Relaxed structures from a DFT study of WBr5 adsorbed on Si-terminated tetragonal WSi2(112) precovered with 7.2 H per nm²

They can include metastable forms and reference structures, such as a clean host or a free molecule. Learned potentials proposed many of the starting structures, and made any amorphous part.

A slab (Br5H9Si60W25, net moment 0.8 μB), relaxed in rev-vdW-DF2 with the first 48 atoms held:
99
Lattice="12.8777 0 0 -3.2607 9.6582 0 0 0 27.5" pbc="T T F"
Si 3.079 3.092 6
Si 9.518 3.092 6
Si -0.154 6.311 6
Si 6.285 6.311 6
Si 3.051 9.531 6
Si 9.49 9.531 6
Si 5.51 2.3 6.67
Si 11.949 2.3 6.67
Si 2.276 5.519 6.67
Si 8.715 5.519 6.67
Si -0.957 8.739 6.67
Si 5.482 8.739 6.67
W 1.479 1.485 7.322
W 7.918 1.485 7.322
W 4.685 4.705 7.322
W 11.124 4.705 7.322
W 1.451 7.924 7.322
W 7.89 7.924 7.322
Si 3.887 0.671 7.973
Si 10.326 0.671 7.973
Si 0.654 3.89 7.973
Si 7.093 3.89 7.973
Si 3.86 7.109 7.973
Si 10.299 7.109 7.973
Si 3.085 3.098 8.643
Si 9.524 3.098 8.643
Si -0.148 6.317 8.643
Si 6.29 6.317 8.643
Si 3.057 9.537 8.643
Si 9.496 9.537 8.643
W 5.493 2.283 9.294
W 11.932 2.283 9.294
W 2.26 5.503 9.294
W 8.699 5.503 9.294
W -0.973 8.722 9.294
W 5.465 8.722 9.294
Si 1.462 1.468 9.946
Si 7.901 1.468 9.946
Si 4.668 4.688 9.946
Si 11.107 4.688 9.946
Si 1.435 7.907 9.946
Si 7.874 7.907 9.946
Si 3.893 0.676 10.616
Si 10.332 0.676 10.616
Si 0.66 3.896 10.616
Si 7.099 3.896 10.616
Si 3.866 7.115 10.616
Si 10.304 7.115 10.616
W 3.07 3.078 11.31
W 9.512 3.086 11.303
W -0.17 6.305 11.305
W 6.304 6.3 11.315
W 9.483 9.53 11.299
W 3.045 9.55 11.337
Si 5.516 2.272 11.868
Si 11.937 2.304 11.885
Si 2.251 5.507 11.88
Si 8.695 5.525 11.916
Si -0.975 8.733 11.898
Si 5.487 8.713 11.864
Si 7.896 1.483 12.748
Si 4.639 4.682 12.653
Si 1.43 7.883 12.711
Si 7.914 7.932 12.688
Si 1.473 1.454 12.778
Si 11.135 4.689 12.762
W 3.876 7.097 13.138
W 3.899 0.691 13.237
W 0.682 3.919 13.25
W 7.086 3.922 13.248
W 10.319 7.122 13.226
W 10.337 0.701 13.259
Si 9.524 3.041 13.863
Si 3.066 3.088 13.906
Si -0.117 6.287 13.898
Si 9.481 9.454 13.883
Si 6.127 6.183 13.964
Si 2.873 9.397 14.044
Si 5.332 8.82 14.291
Si 5.434 2.448 14.427
Si -0.601 2.116 14.501
Si 9.021 5.3 14.525
Si 2.488 5.474 14.536
Si -0.734 8.576 14.537
H 7.156 7.168 14.58
H 3.649 0.454 14.958
H 0.471 3.717 14.974
H 7.068 3.787 14.982
H 10.143 6.886 14.955
H 12.132 2.118 15.993
H 2.438 5.343 16.027
H 8.863 5.321 16.015
H -1.018 8.665 15.999
Br 9.747 0.597 16.181
W 3.998 8.971 16.311
Br 5.996 1.814 16.632
Br 5.171 6.808 16.912
Br 1.765 8.012 16.901
Br 4.373 9.646 18.712

A slab (Br5H9Si60W25, net moment 1 μB), relaxed in rev-vdW-DF2 with the first 48 atoms held:
99
Lattice="12.8777 0 0 -3.2607 9.6582 0 0 0 27.5" pbc="T T F"
Si 3.079 3.092 6
Si 9.518 3.092 6
Si -0.154 6.311 6
Si 6.285 6.311 6
Si 3.051 9.531 6
Si 9.49 9.531 6
Si 5.51 2.3 6.67
Si 11.949 2.3 6.67
Si 2.276 5.519 6.67
Si 8.715 5.519 6.67
Si -0.957 8.739 6.67
Si 5.482 8.739 6.67
W 1.479 1.485 7.322
W 7.918 1.485 7.322
W 4.685 4.705 7.322
W 11.124 4.705 7.322
W 1.451 7.924 7.322
W 7.89 7.924 7.322
Si 3.887 0.671 7.973
Si 10.326 0.671 7.973
Si 0.654 3.89 7.973
Si 7.093 3.89 7.973
Si 3.86 7.109 7.973
Si 10.299 7.109 7.973
Si 3.085 3.098 8.643
Si 9.524 3.098 8.643
Si -0.148 6.317 8.643
Si 6.29 6.317 8.643
Si 3.057 9.537 8.643
Si 9.496 9.537 8.643
W 5.493 2.283 9.294
W 11.932 2.283 9.294
W 2.26 5.503 9.294
W 8.699 5.503 9.294
W -0.973 8.722 9.294
W 5.465 8.722 9.294
Si 1.462 1.468 9.946
Si 7.901 1.468 9.946
Si 4.668 4.688 9.946
Si 11.107 4.688 9.946
Si 1.435 7.907 9.946
Si 7.874 7.907 9.946
Si 3.893 0.676 10.616
Si 10.332 0.676 10.616
Si 0.66 3.896 10.616
Si 7.099 3.896 10.616
Si 3.866 7.115 10.616
Si 10.304 7.115 10.616
W 3.089 3.085 11.285
W 9.503 3.072 11.313
W -0.17 6.295 11.283
W 3.047 9.52 11.33
W 9.493 9.546 11.336
W 6.277 6.316 11.357
Si 5.518 2.298 11.891
Si 11.964 2.272 11.851
Si 2.26 5.493 11.906
Si 8.677 5.531 11.887
Si 5.47 8.71 11.93
Si -0.973 8.754 11.865
Si 1.512 1.505 12.644
Si 11.107 4.667 12.598
Si 7.869 7.91 12.612
Si 7.88 1.475 12.742
Si 4.638 4.66 12.745
Si 1.441 7.849 12.752
W 3.911 0.721 13.207
W 0.675 3.873 13.191
W 10.324 7.14 13.168
W 10.385 0.682 13.273
W 7.138 3.912 13.284
W 3.848 7.089 13.3
Si 9.488 2.986 13.886
Si 3.022 3.081 13.87
Si 6.169 6.208 13.949
Si 9.395 9.416 13.893
Si 2.963 9.538 13.911
Si -0.317 6.123 13.988
Si -0.403 8.437 14.338
Si 11.924 2.506 14.419
Si 9.287 5.275 14.437
Si 5.317 2.581 14.522
Si 5.215 9.067 14.541
Si 2.193 5.545 14.563
H 9.717 7.739 14.74
H 7.074 7.14 14.755
H 0.718 0.464 14.853
H 3.435 0.513 14.918
H 10.225 0.306 14.977
H 6.907 3.705 15.011
H 3.692 7.032 15.051
H 5.264 2.462 16.015
H 5.261 8.928 16.034
W 0.269 5.171 16.21
Br 10.293 5.267 16.62
Br 0.196 7.772 16.64
Br -0.401 2.551 16.705
Br 2.748 4.723 16.894
Br -0.041 5.195 18.756

A slab (Br5H9Si60W25), relaxed in rev-vdW-DF2 with the first 48 atoms held:
99
Lattice="12.8777 0 0 -3.2607 9.6582 0 0 0 27.5" pbc="T T F"
Si 3.079 3.092 6
Si 9.518 3.092 6
Si -0.154 6.311 6
Si 6.285 6.311 6
Si 3.051 9.531 6
Si 9.49 9.531 6
Si 5.51 2.3 6.67
Si 11.949 2.3 6.67
Si 2.276 5.519 6.67
Si 8.715 5.519 6.67
Si -0.957 8.739 6.67
Si 5.482 8.739 6.67
W 1.479 1.485 7.322
W 7.918 1.485 7.322
W 4.685 4.705 7.322
W 11.124 4.705 7.322
W 1.451 7.924 7.322
W 7.89 7.924 7.322
Si 3.887 0.671 7.973
Si 10.326 0.671 7.973
Si 0.654 3.89 7.973
Si 7.093 3.89 7.973
Si 3.86 7.109 7.973
Si 10.299 7.109 7.973
Si 3.085 3.098 8.643
Si 9.524 3.098 8.643
Si -0.148 6.317 8.643
Si 6.29 6.317 8.643
Si 3.057 9.537 8.643
Si 9.496 9.537 8.643
W 5.493 2.283 9.294
W 11.932 2.283 9.294
W 2.26 5.503 9.294
W 8.699 5.503 9.294
W -0.973 8.722 9.294
W 5.465 8.722 9.294
Si 1.462 1.468 9.946
Si 7.901 1.468 9.946
Si 4.668 4.688 9.946
Si 11.107 4.688 9.946
Si 1.435 7.907 9.946
Si 7.874 7.907 9.946
Si 3.893 0.676 10.616
Si 10.332 0.676 10.616
Si 0.66 3.896 10.616
Si 7.099 3.896 10.616
Si 3.866 7.115 10.616
Si 10.304 7.115 10.616
W 3.064 3.109 11.293
W 9.505 3.073 11.306
W -0.128 6.298 11.315
W 6.279 6.288 11.253
W 3.072 9.532 11.317
W 9.467 9.556 11.273
Si 5.508 2.278 11.904
Si 11.932 2.305 11.886
Si 2.248 5.534 11.894
Si 8.673 5.53 11.932
Si -0.953 8.719 11.897
Si 5.505 8.684 11.907
Si 1.448 1.456 12.729
Si 7.876 1.477 12.739
Si 4.667 4.676 12.653
Si 11.084 4.661 12.691
Si 1.465 7.944 12.651
Si 7.896 7.894 12.662
W 3.881 0.694 13.125
W 10.341 7.125 13.127
W 10.356 0.691 13.226
W 3.914 7.112 13.197
W 0.661 3.912 13.271
W 7.09 3.915 13.263
Si 3.062 3.003 13.899
Si 9.515 3.036 13.906
Si -0.281 6.226 13.916
Si 9.442 9.442 13.862
Si 6.149 6.17 14.017
Si 2.824 9.428 14.08
H 7.292 7.264 14.187
Si 2.632 5.339 14.434
Si 5.321 9.001 14.372
Si -0.726 2.16 14.524
Si 5.44 2.398 14.522
Si 9.132 5.335 14.546
Si -1.095 8.988 14.515
H 0.749 7.139 14.619
H 10.152 0.247 14.939
H 7.017 3.658 14.989
H 0.391 3.816 14.997
H 12.051 2.104 16.018
H 5.375 2.344 16.018
H 8.952 5.316 16.043
H -1.228 8.89 16.01
W 3.939 8.409 16.307
Br 6.013 6.875 16.626
Br 2.669 5.733 16.705
Br 1.554 9.043 16.707
Br 8.141 0.973 16.942
Br 3.903 8.033 18.833

A slab (Br5H9Si60W25), relaxed in rev-vdW-DF2 with the first 48 atoms held:
99
Lattice="12.8777 0 0 -3.2607 9.6582 0 0 0 27.5" pbc="T T F"
Si 3.079 3.092 6
Si 9.518 3.092 6
Si -0.154 6.311 6
Si 6.285 6.311 6
Si 3.051 9.531 6
Si 9.49 9.531 6
Si 5.51 2.3 6.67
Si 11.949 2.3 6.67
Si 2.276 5.519 6.67
Si 8.715 5.519 6.67
Si -0.957 8.739 6.67
Si 5.482 8.739 6.67
W 1.479 1.485 7.322
W 7.918 1.485 7.322
W 4.685 4.705 7.322
W 11.124 4.705 7.322
W 1.451 7.924 7.322
W 7.89 7.924 7.322
Si 3.887 0.671 7.973
Si 10.326 0.671 7.973
Si 0.654 3.89 7.973
Si 7.093 3.89 7.973
Si 3.86 7.109 7.973
Si 10.299 7.109 7.973
Si 3.085 3.098 8.643
Si 9.524 3.098 8.643
Si -0.148 6.317 8.643
Si 6.29 6.317 8.643
Si 3.057 9.537 8.643
Si 9.496 9.537 8.643
W 5.493 2.283 9.294
W 11.932 2.283 9.294
W 2.26 5.503 9.294
W 8.699 5.503 9.294
W -0.973 8.722 9.294
W 5.465 8.722 9.294
Si 1.462 1.468 9.946
Si 7.901 1.468 9.946
Si 4.668 4.688 9.946
Si 11.107 4.688 9.946
Si 1.435 7.907 9.946
Si 7.874 7.907 9.946
Si 3.893 0.676 10.616
Si 10.332 0.676 10.616
Si 0.66 3.896 10.616
Si 7.099 3.896 10.616
Si 3.866 7.115 10.616
Si 10.304 7.115 10.616
W 3.067 3.094 11.292
W 9.504 3.106 11.296
W -0.169 6.303 11.301
W 6.3 6.291 11.302
W 9.513 9.518 11.276
W 3.036 9.557 11.329
Si 5.506 2.283 11.882
Si 11.943 2.301 11.874
Si 2.26 5.518 11.899
Si 8.684 5.521 11.931
Si -0.96 8.715 11.892
Si 5.489 8.711 11.911
Si 7.896 1.49 12.69
Si 4.616 4.704 12.689
Si 7.906 7.916 12.664
Si 1.442 1.466 12.764
Si 11.105 4.678 12.758
Si 1.423 7.915 12.763
W 10.366 0.681 13.103
W 3.88 0.695 13.203
W 3.892 7.145 13.168
W 10.324 7.119 13.241
W 0.652 3.897 13.25
W 7.086 3.915 13.252
Si 9.474 2.94 13.948
Si 2.996 3.12 13.892
Si 6.139 6.217 13.926
Si -0.155 6.33 13.905
Si 9.414 9.506 13.863
Si 2.891 9.509 14.021
Si 5.274 2.576 14.433
Si 5.406 9.041 14.423
Si 11.973 2.282 14.503
Si 9.034 5.253 14.526
Si 2.212 5.754 14.538
H 7.24 7.161 14.482
Si -1.125 8.987 14.512
H 3.64 0.474 14.924
H 0.374 3.802 14.975
H 6.899 3.778 14.988
H 9.971 6.983 14.953
H 11.921 2.2 16
H 8.899 5.281 16.019
H 2.257 5.474 16.011
H -1.193 8.932 16.005
W 3.888 9.318 16.408
Br 8.73 1.654 16.558
Br 5.375 2.04 16.692
Br 1.707 8.177 16.804
Br 5.383 7.429 17.05
Br 7.037 0.088 18.912

A slab (Br5H9Si60W25, net moment 1 μB), relaxed in rev-vdW-DF2 with the first 48 atoms held:
99
Lattice="12.8777 0 0 -3.2607 9.6582 0 0 0 27.5" pbc="T T F"
Si 3.079 3.092 6
Si 9.518 3.092 6
Si -0.154 6.311 6
Si 6.285 6.311 6
Si 3.051 9.531 6
Si 9.49 9.531 6
Si 5.51 2.3 6.67
Si 11.949 2.3 6.67
Si 2.276 5.519 6.67
Si 8.715 5.519 6.67
Si -0.957 8.739 6.67
Si 5.482 8.739 6.67
W 1.479 1.485 7.322
W 7.918 1.485 7.322
W 4.685 4.705 7.322
W 11.124 4.705 7.322
W 1.451 7.924 7.322
W 7.89 7.924 7.322
Si 3.887 0.671 7.973
Si 10.326 0.671 7.973
Si 0.654 3.89 7.973
Si 7.093 3.89 7.973
Si 3.86 7.109 7.973
Si 10.299 7.109 7.973
Si 3.085 3.098 8.643
Si 9.524 3.098 8.643
Si -0.148 6.317 8.643
Si 6.29 6.317 8.643
Si 3.057 9.537 8.643
Si 9.496 9.537 8.643
W 5.493 2.283 9.294
W 11.932 2.283 9.294
W 2.26 5.503 9.294
W 8.699 5.503 9.294
W -0.973 8.722 9.294
W 5.465 8.722 9.294
Si 1.462 1.468 9.946
Si 7.901 1.468 9.946
Si 4.668 4.688 9.946
Si 11.107 4.688 9.946
Si 1.435 7.907 9.946
Si 7.874 7.907 9.946
Si 3.893 0.676 10.616
Si 10.332 0.676 10.616
Si 0.66 3.896 10.616
Si 7.099 3.896 10.616
Si 3.866 7.115 10.616
Si 10.304 7.115 10.616
W 3.077 3.082 11.295
W 9.508 3.083 11.303
W -0.168 6.29 11.296
W 3.046 9.527 11.326
W 9.481 9.527 11.284
W 6.284 6.314 11.357
Si -0.967 8.744 11.845
Si 5.512 2.304 11.886
Si 11.941 2.284 11.855
Si 2.27 5.495 11.897
Si 8.684 5.545 11.9
Si 5.482 8.71 11.921
Si 11.145 4.626 12.645
Si 1.482 1.432 12.653
Si 7.884 1.473 12.726
Si 4.663 4.69 12.728
Si 7.903 7.941 12.663
Si 1.416 7.859 12.782
W 3.894 0.714 13.208
W 10.351 0.674 13.248
W 10.335 7.18 13.2
W 0.716 3.847 13.253
W 7.135 3.914 13.281
W 3.854 7.113 13.29
Si 3.144 3.1 13.845
Si 9.514 2.938 13.88
Si 6.177 6.21 13.948
Si 9.512 9.474 13.862
Si 2.974 9.552 13.904
Si -0.297 6.149 13.974
Si -0.584 2.071 14.427
Si 9.365 5.192 14.415
Si -0.485 8.47 14.357
Si 5.441 2.473 14.535
Si 5.239 9.053 14.533
H 1.514 3.038 14.637
Si 2.213 5.661 14.565
H 9.682 6.997 14.83
H 7.083 7.137 14.758
H 3.391 0.517 14.92
H 10.322 0.258 14.95
H 7 3.732 15.021
H 3.699 7.008 15.046
H 5.36 2.366 16.027
H 5.278 8.929 16.027
W 0.313 5.167 16.182
Br 10.383 5.126 16.6
Br 0.15 7.763 16.642
Br -0.261 2.47 16.719
Br 2.804 4.687 16.82
Br 0.033 5.136 18.731

A slab (Br5H9Si60W25, net moment 1 μB), relaxed in rev-vdW-DF2 with the first 48 atoms held:
99
Lattice="12.8777 0 0 -3.2607 9.6582 0 0 0 27.5" pbc="T T F"
Si 3.079 3.092 6
Si 9.518 3.092 6
Si -0.154 6.311 6
Si 6.285 6.311 6
Si 3.051 9.531 6
Si 9.49 9.531 6
Si 5.51 2.3 6.67
Si 11.949 2.3 6.67
Si 2.276 5.519 6.67
Si 8.715 5.519 6.67
Si -0.957 8.739 6.67
Si 5.482 8.739 6.67
W 1.479 1.485 7.322
W 7.918 1.485 7.322
W 4.685 4.705 7.322
W 11.124 4.705 7.322
W 1.451 7.924 7.322
W 7.89 7.924 7.322
Si 3.887 0.671 7.973
Si 10.326 0.671 7.973
Si 0.654 3.89 7.973
Si 7.093 3.89 7.973
Si 3.86 7.109 7.973
Si 10.299 7.109 7.973
Si 3.085 3.098 8.643
Si 9.524 3.098 8.643
Si -0.148 6.317 8.643
Si 6.29 6.317 8.643
Si 3.057 9.537 8.643
Si 9.496 9.537 8.643
W 5.493 2.283 9.294
W 11.932 2.283 9.294
W 2.26 5.503 9.294
W 8.699 5.503 9.294
W -0.973 8.722 9.294
W 5.465 8.722 9.294
Si 1.462 1.468 9.946
Si 7.901 1.468 9.946
Si 4.668 4.688 9.946
Si 11.107 4.688 9.946
Si 1.435 7.907 9.946
Si 7.874 7.907 9.946
Si 3.893 0.676 10.616
Si 10.332 0.676 10.616
Si 0.66 3.896 10.616
Si 7.099 3.896 10.616
Si 3.866 7.115 10.616
Si 10.304 7.115 10.616
W 3.093 3.101 11.267
W 9.512 3.086 11.281
W -0.143 6.31 11.266
W 6.279 6.313 11.286
W 3.068 9.524 11.277
W 9.474 9.539 11.274
Si -0.958 8.735 11.846
Si 5.512 2.305 11.889
Si 11.94 2.292 11.893
Si 2.278 5.513 11.893
Si 8.702 5.514 11.895
Si 5.468 8.743 11.905
Si 1.45 1.462 12.782
Si 7.905 1.451 12.821
Si 4.659 4.671 12.812
Si 11.125 4.69 12.755
Si 1.425 7.891 12.786
Si 7.902 7.905 12.77
W 3.897 0.685 13.122
W 0.673 3.901 13.129
W 10.329 7.132 13.135
W 10.358 0.699 13.246
W 7.113 3.907 13.239
W 3.867 7.125 13.236
Si 3.052 3.032 13.893
Si 9.543 3.074 13.875
Si -0.185 6.249 13.915
Si 6.313 6.261 13.875
Si 3.016 9.493 13.895
Si 9.499 9.481 13.915
Si -0.865 8.732 14.341
Si 5.633 2.183 14.511
Si -0.723 2.258 14.523
Si 9.002 5.414 14.525
Si 2.31 5.491 14.505
Si 5.744 8.55 14.52
H 10.134 0.461 14.969
H 6.982 3.635 14.965
H 3.788 6.862 14.964
H -1.018 8.637 15.902
H 5.537 2.176 16.006
H 12.041 2.227 16.024
H 2.264 5.445 16.003
H 8.853 5.404 16.02
H 5.599 8.562 16.012
Br -0.936 6.178 17.244
Br 1.481 8.622 17.256
Br 9.489 8.611 17.304
Br 2.303 1.402 17.364
W -0.945 8.617 17.772
Br -0.949 8.534 20.168

A slab (H9Si60W24), relaxed in rev-vdW-DF2 with the first 48 atoms held:
93
Lattice="12.8777 0 0 -3.2607 9.6582 0 0 0 27.5" pbc="T T F"
Si 3.079 3.092 6
Si 9.518 3.092 6
Si -0.154 6.311 6
Si 6.285 6.311 6
Si 3.051 9.531 6
Si 9.49 9.531 6
Si 5.51 2.3 6.67
Si 11.949 2.3 6.67
Si 2.276 5.519 6.67
Si 8.715 5.519 6.67
Si -0.957 8.739 6.67
Si 5.482 8.739 6.67
W 1.479 1.485 7.322
W 7.918 1.485 7.322
W 4.685 4.705 7.322
W 11.124 4.705 7.322
W 1.451 7.924 7.322
W 7.89 7.924 7.322
Si 3.887 0.671 7.973
Si 10.326 0.671 7.973
Si 0.654 3.89 7.973
Si 7.093 3.89 7.973
Si 3.86 7.109 7.973
Si 10.299 7.109 7.973
Si 3.085 3.098 8.643
Si 9.524 3.098 8.643
Si -0.148 6.317 8.643
Si 6.29 6.317 8.643
Si 3.057 9.537 8.643
Si 9.496 9.537 8.643
W 5.493 2.283 9.294
W 11.932 2.283 9.294
W 2.26 5.503 9.294
W 8.699 5.503 9.294
W -0.973 8.722 9.294
W 5.465 8.722 9.294
Si 1.462 1.468 9.946
Si 7.901 1.468 9.946
Si 4.668 4.688 9.946
Si 11.107 4.688 9.946
Si 1.435 7.907 9.946
Si 7.874 7.907 9.946
Si 3.893 0.676 10.616
Si 10.332 0.676 10.616
Si 0.66 3.896 10.616
Si 7.099 3.896 10.616
Si 3.866 7.115 10.616
Si 10.304 7.115 10.616
W 3.067 3.082 11.33
W 9.509 3.098 11.301
W -0.171 6.306 11.307
W 6.303 6.291 11.318
W 3.022 9.534 11.283
W 9.502 9.526 11.297
Si 5.543 2.248 11.829
Si 11.929 2.298 11.88
Si 2.252 5.514 11.894
Si 8.691 5.532 11.91
Si -0.963 8.725 11.876
Si 5.493 8.718 11.891
Si 4.618 4.737 12.639
Si 1.447 1.455 12.745
Si 11.107 4.681 12.739
Si 1.441 7.918 12.734
Si 7.902 7.923 12.687
Si 7.876 1.464 12.76
W 10.352 0.68 13.171
W 7.125 3.926 13.249
W 3.88 7.138 13.163
W 10.325 7.127 13.23
W 3.886 0.67 13.254
W 0.642 3.908 13.266
Si 9.526 2.993 13.883
Si 6.155 6.209 13.922
Si -0.178 6.327 13.889
Si 2.976 9.527 13.906
Si 9.461 9.491 13.879
Si 2.922 3.111 13.953
Si 5.215 2.696 14.194
Si 5.293 9.024 14.356
Si 12.107 2.165 14.523
Si 9.06 5.258 14.516
Si 2.145 5.864 14.54
H 7.207 7.193 14.508
Si -0.999 8.835 14.518
H 9.982 6.949 14.941
H 3.608 0.658 14.983
H 7.014 3.672 14.999
H 0.25 3.878 14.971
H 12.024 2.125 16.02
H 8.935 5.275 16.012
H 2.088 5.713 16.04
H -1.06 8.757 16.014
